DFT results

* Sr3PbSe4 (space group P4/mmm): PBEsol bulk modulus B0 47 GPa
* BaCuZnGa (space group R3m): SevenNet-0 (machine-learned potential) bulk modulus B0 45 GPa
* Ru7Pt (space group P-6m2): PET-OMAD-S (machine-learned potential) bulk modulus B0 313 GPa
* Ni2AuSn (space group Fm-3m): HSE06 bulk modulus B0 165 GPa
* Zn6TiO8 (space group Fm-3m): SevenNet-l3i5 (machine-learned potential) bulk modulus B0 148 GPa
* Cu3ZnAl2 (space group P4/mmm): HISS bulk modulus B0 121 GPa
* Ca2SeF2 (space group I4/mmm): PET-MAD-S 1.6+D3(BJ) (machine-learned potential) bulk modulus B0 63 GPa
* W2PtPd3 (space group Pmm2): PET-MAD-S 1.6 (machine-learned potential) bulk modulus B0 241 GPa
* potassium metagallate (KGaO2) (space group Pna21): MACE-MPA-0+D3(BJ) (machine-learned potential) bulk modulus B0 62 GPa
* Mg2TeH2 (space group I4/mmm): PET-MAD-S 1.6 (machine-learned potential) bulk modulus B0 57 GPa
* CsBiIn2Br6 (space group R3): PET-OMat-S (machine-learned potential) bulk modulus B0 11 GPa
* CrRh4 (space group I4/m): SevenNet-0 (machine-learned potential) bulk modulus B0 228 GPa
* YAu4Sn (space group P6/mmm): PET-OMat-S (machine-learned potential) bulk modulus B0 87 GPa
* ZrCuIn (space group F-43m): MACE-MPA-0 (machine-learned potential) bulk modulus B0 90 GPa
* Sc2NbPt6Ni3 (space group C2/m): SevenNet-l3i5 (machine-learned potential) bulk modulus B0 197 GPa
* Pb3S2Se (space group Immm): PBEsol bulk modulus B0 58 GPa
* HgGa4As4Te (space group R3m): PET-OMat-S (machine-learned potential) bulk modulus B0 52 GPa
* Zn2Al3 (space group R-3m): PBEsol bulk modulus B0 85 GPa
* ordered BiBr2I0.5Cl0.5 (space group Cm): LDA bulk modulus B0 14 GPa
* K2AuBr3Cl (space group Amm2): PET-MAD-S 1.6 (machine-learned potential) bulk modulus B0 14 GPa
* Ti6IrPd (space group I4/mmm): PBEsol bulk modulus B0 155 GPa
* BaAgInGa2 (space group Imm2): PBEsol bulk modulus B0 54 GPa
* Mo4SiCN2 (space group Pmm2): PET-OMat-S (machine-learned potential) bulk modulus B0 295 GPa
* Pb2CoZnO2Se2 (space group P3m1): HISS (remark: not the ground state) bulk modulus B0 68 GPa